r²SCAN run on orthorhombic TbCuSi2 (#63) finished: shear elastic modulus = 72 GPa, elastic modulus = 179 GPa
r²SCAN run on TlPO3 (P-421c) finished: shear elastic modulus = 7 GPa, elastic modulus = 20 GPa
r²SCAN run on orthorhombic TiRh2 (#65) finished: shear elastic modulus = 96 GPa, elastic modulus = 254 GPa
r2SCAN+rVV10 run on Bi2O2(SO4) (C2/c) finished: shear elastic modulus = 44 GPa, elastic modulus = 116 GPa
PBEsol run on orthorhombic BaPdBi (#62) finished: shear elastic modulus = 22 GPa, elastic modulus = 57 GPa
r2SCAN+rVV10 run on rhombohedral RbSmSe2 (#166) finished: shear elastic modulus = 25 GPa, elastic modulus = 62 GPa
r2SCAN+rVV10 run on cubic Ho2MgTe4 (#227) finished: shear elastic modulus = 15 GPa, elastic modulus = 41 GPa
r2SCAN+rVV10 run on tetragonal Rb4OBr2 (#139) finished: shear elastic modulus = 7 GPa, elastic modulus = 19 GPa
r²SCAN run on Ba3Ir4In4 (I-43m) finished: shear elastic modulus = 34 GPa, elastic modulus = 90 GPa
r2SCAN+rVV10 run on tetragonal InSn2I5 (#140) finished: shear elastic modulus = 10 GPa, elastic modulus = 24 GPa
r²SCAN run on zinc telluride finished: shear elastic modulus = 25 GPa, elastic modulus = 65 GPa; vs measured: shear modulus 23.5 GPa, Young's modulus 61.1 GPa
r²SCAN run on CsCl-type TiBe finished: shear elastic modulus = 83 GPa, elastic modulus = 205 GPa
r²SCAN run on tetragonal Ta2Cu (#140) finished: shear elastic modulus = 100 GPa, elastic modulus = 258 GPa
r²SCAN run on rhombohedral K2Zr(BO3)2 (#166) finished: shear elastic modulus = 40 GPa, elastic modulus = 103 GPa
r²SCAN run on double perovskite barium magnesium tungstate (#225) finished: shear elastic modulus = 82 GPa, elastic modulus = 205 GPa
r2SCAN+rVV10 run on rhombohedral tricalcium tungstate (#146) finished: shear elastic modulus = 59 GPa, elastic modulus = 152 GPa